{"compound": "monoclinic HfO2", "space_group": "P21/c", "system": "Si on Hf's site next to interstitial Li, charge 0, spin 1/2, about C1 symmetry, nucleus: O with 1 Si at 1.64 Å and 2 Hf at 2.10 to 2.19 Å, 1.64 Å from the atom with the most spin", "method": "HSE06", "remark": "this charge is never the stable one", "a_iso(¹⁷O) [MHz]": -55.8, "electron–nuclear dipolar coupling constant T for ¹⁷O (A∥ = A_iso + 2T) [MHz]": -9.15, "electric quadrupole interaction constant eQV_zz/h of O-17 [MHz]": -3.08, "nuclear quadrupole coupling asymmetry η": 0.74, "atomic spin population (Voronoi partitioning) [electrons]": 0.054, "s-projected spin magnetization within the atom's PAW sphere [electrons]": 0.006}
{"compound": "Mn_4 adsorbed on F-covered α-cristobalite SiO2(101) (4.9 F/nm²)", "system": "most stable cluster geometry obtained, surface reaction not included", "method": "rev-vdW-DF2", "remark": "the same calculation in r2SCAN+rVV10 missed its lab check; rests on an intact structure that is metastable against reacting with the surface; the flat form isn't level", "binding energy per atom relative to isolated adatoms (positive = bound) [eV]": 1.05, "E_(N−1) + E1 − EN (adsorbed clusters and isolated adatom) [eV]": 1.46, "per-atom atomisation energy of the adsorbed cluster into gas-phase atoms, leaving the clean slab [eV]": 1.18, "energy to split into supported clusters of 2 and 2 atoms [eV]": 2.17}